According to DFT-PBEsol, LaCuOSe (space group P4/nmm, #129) ((110) plane strained biaxially by -1.5%) has a lowest optical phonon at the zone centre (negative if imaginary) of 53.51 cm⁻¹, a mean electronic relative permittivity of 8.333 and a long-wavelength refractive index (mean over directions) of 2.887.
According to DFT-PBEsol, scheelite SrWO4 (+1.2% uniaxial deformation along [001]) has a lowest optical phonon at the zone centre (negative if imaginary) of 66.13 cm⁻¹, a mean electronic relative permittivity of 3.623, a long-wavelength refractive index (mean over directions) of 1.903 and a birefringence (extraordinary less ordinary index) of 0.018. As measured, unstrained SrWO4 (scheelite, I41/a) has a refractive index of 1.9267 (single crystal, at 435.8 nm, in the basal plane, minimum deviation prism).
According to DFT-PBEsol, Mg3Cd (space group Pm-3m, #221) (+0.8% uniaxial deformation along [001]) has a lowest optical phonon at the zone centre (negative if imaginary) of 117.0 cm⁻¹.
At the MACE-MPA-0 (machine-learned potential) level, CuCo3 (space group Cmmm, #65) shows a lowest optical phonon at the zone centre (negative if imaginary) of 89.75 cm⁻¹.
According to AM05, a freestanding sheet of GaBCO has a lowest optical phonon at the zone centre (negative if imaginary) of 117.6 cm⁻¹.
According to PBE+D3(BJ), In3GaSe3S (space group P3m1, #156) ((0001) plane strained biaxially by -1.6%) has a lowest optical phonon at the zone centre (negative if imaginary) of 21.40 cm⁻¹.
At the DFT-PBEsol level, SnSi5Ge6 (space group C2) shows a lowest optical phonon at the zone centre (negative if imaginary) of 71.78 cm⁻¹.
According to AM05, Sc2InGaSe6 (space group P-3m1, #164) has a lowest optical phonon at the zone centre (negative if imaginary) of 30.30 cm⁻¹.
At the DFT-PBE level, cubic SrTiO3 (space group Pm-3m) (at 12 GPa) shows a lowest optical phonon at the zone centre (negative if imaginary) of 99.74 cm⁻¹, a mean electronic relative permittivity of 6.219, a long-wavelength refractive index (mean over directions) of 2.494 and a birefringence (extraordinary less ordinary index) of 0.000. Measurements on SrTiO3 (Pm-3m) at ambient pressure find an electronic permittivity of 6.2 (from n squared). Measurements on SrTiO3 (cubic, Pm-3m) at ambient pressure find a refractive index of 2.38 (at 656.3 nm). Measurements on SrTiO3 (phase not stated) at ambient pressure find a size of the birefringence of 0.0024 (single crystal, fully 18O-substituted, approximate low-temperature maximum, under 1.40 kV/cm along [110], rotating analyzer).
At the PET-OMat-S (machine-learned potential) level, TiCoSi4 (space group Amm2, #38) shows a lowest optical phonon at the zone centre (negative if imaginary) of 63.14 cm⁻¹.
At the MACE-MPA-0 (machine-learned potential) level, LaYLu2O6 (space group P-3m1, #164) shows a lowest optical phonon at the zone centre (negative if imaginary) of 56.91 cm⁻¹.
According to PBE+D3(BJ), In3GaSe4 (space group P3m1, #156) has a lowest optical phonon at the zone centre (negative if imaginary) of 18.99 cm⁻¹.
According to DFT-PBEsol, AlP (space group Pa-3, #205) has a lowest optical phonon at the zone centre (negative if imaginary) of 113.1 cm⁻¹.
At the PET-OMAD-S (machine-learned potential) level, SiGe (space group P3m1, #156) (under 1 GPa) shows a lowest optical phonon at the zone centre (negative if imaginary) of 57.96 cm⁻¹.
At the DFT-PBE level, AgCuCl2 (space group P4/mmm) shows a lowest optical phonon at the zone centre (negative if imaginary) of -97.03 cm⁻¹.
At the MACE-MPA-0 (machine-learned potential) level, KLiTe2 (space group P6_3/mmc, #194) shows a lowest optical phonon at the zone centre (negative if imaginary) of -30.96 cm⁻¹.